Computed values

compound & system & theory & remark & lowest majority-spin CBM sublevel shift (doped minus undoped) [eV] & percentage spectral weight in the lowest-lying majority-spin level of the split conduction band bottom [%] & shift of the second-lowest majority-spin component of the split CBM relative to the undoped CBM [eV] & spectral weight of level 2 (second-lowest in energy) of the split conduction band edge, majority spin [%] \\
\hline
CdTe (F-43m) with In replacing 6.25% of the Cd atoms (9.0×10²⁰ cm⁻³) & regular array of uncharged dopant atoms, r2SCAN+rVV10-optimized cell of the undoped host, spin-orbit effects omitted & LAK on r²SCAN geometries & not checked against measurements; its carriers are neither clearly free nor bound; the conduction band edge is ill-defined & -0.330 & 79 & 0.673 & 20 \\